Computed values

HISS run on N occupying the oxygen site in underdense a-InGaZnO4 (ρ = 4.75 g cm⁻³), O site originally coordinated by Ga (1.86 Å) and three Zn (1.96, 2.00 and 2.07 Å) (remark: a learned potential made the glass; not checked against measurements, and a related check on crystals missed; one site in one model) finished: Ec − ε(-/+) = 1.65 eV, ε(-/+) − Ev = 1.39 eV